Calculated properties

MnNi8Ga7 in Pmmm, (010) surface, slab: large by DFT-r2SCAN => meta-GGA (r2SCAN) adsorption energy for *H -0.19 eV, meta-GGA (r2SCAN) adsorption energy for *Cl -0.72 eV, E_ads(H) − E_ads(Cl) (r2SCAN) 0.52 eV
PtLaP in P-6m2, (10-11) face by DFT-r2SCAN => meta-GGA (r2SCAN) adsorption energy for *H -0.75 eV
Pd2Te3 in R-3, (0001) face, slab: large by DFT-r2SCAN => meta-GGA (r2SCAN) adsorption energy for *H 0.16 eV, energy of adsorption of CO (r²SCAN meta-GGA) -1.27 eV, atomic hydrogen adsorption energy minus CO adsorption energy from the r²SCAN meta-GGA 1.43 eV
Ti12Mo4N15 in Fmm2, (011) surface by DFT-r2SCAN => meta-GGA (r2SCAN) adsorption energy for *H -0.48 eV, meta-GGA (r2SCAN) adsorption energy for *N -1.75 eV, E_ads(H) − E_ads(N) (r2SCAN) 1.27 eV
CoFe3 in P42/mmc, (101) face by DFT-r2SCAN => meta-GGA (r2SCAN) adsorption energy for *H -0.74 eV, meta-GGA (r2SCAN) adsorption energy for *N -1.25 eV, E_ads(H) − E_ads(N) (r2SCAN) 0.51 eV
Pd6B in R-3, (0001) face by DFT-r2SCAN => meta-GGA (r2SCAN) adsorption energy for *H -0.50 eV, meta-GGA (r2SCAN) adsorption energy for *O 1.38 eV, E_ads(H) − E_ads(O) (r2SCAN) -1.88 eV
Y2Zr4C3N3 in P-3m1, (01-14) surface by DFT-r2SCAN => meta-GGA (r2SCAN) adsorption energy for *H -0.45 eV
antiperovskite InNi3N, (100) face, slab: large by DFT-r2SCAN => meta-GGA (r2SCAN) adsorption energy for *H -0.35 eV
Mo3Ta5AsSe15 in Cm, (010) face, slab: large by DFT-r2SCAN => meta-GGA (r2SCAN) adsorption energy for *H -0.24 eV
BaLa2Ni3Sn6 in Cmcm, (010) surface, slab: large by DFT-r2SCAN => meta-GGA (r2SCAN) adsorption energy for *H -0.48 eV, energy of adsorption of CO (r²SCAN meta-GGA) -2.29 eV, atomic hydrogen adsorption energy minus CO adsorption energy from the r²SCAN meta-GGA 1.80 eV
PdAsP in P213, (100) face by DFT-r2SCAN => meta-GGA (r2SCAN) adsorption energy for *H -0.49 eV, energy of adsorption of SH (r²SCAN meta-GGA) -0.62 eV, atomic hydrogen adsorption energy minus SH adsorption energy from the r²SCAN meta-GGA 0.13 eV
ThTb6Se8 in Fm-3m, (100) face, slab: large by DFT-r2SCAN => meta-GGA (r2SCAN) adsorption energy for *H -0.41 eV
V19Te16 in Pm, (20-1) face, slab: large by DFT-r2SCAN => meta-GGA (r2SCAN) adsorption energy for *H -0.94 eV
AlMn6Si in P4/mmm, (100) face by DFT-r2SCAN => meta-GGA (r2SCAN) adsorption energy for *H -0.69 eV, meta-GGA (r2SCAN) adsorption energy for *N -2.15 eV, E_ads(H) − E_ads(N) (r2SCAN) 1.47 eV
Ga2Ni3Zr in P63/mmc, (0001) face by DFT-r2SCAN => meta-GGA (r2SCAN) adsorption energy for *H -0.29 eV
Pt, (111) face by DFT-r2SCAN => meta-GGA (r2SCAN) adsorption energy for *H -0.54 eV, meta-GGA (r2SCAN) adsorption energy for *S -1.95 eV, E_ads(H) − E_ads(S) (r2SCAN) 1.41 eV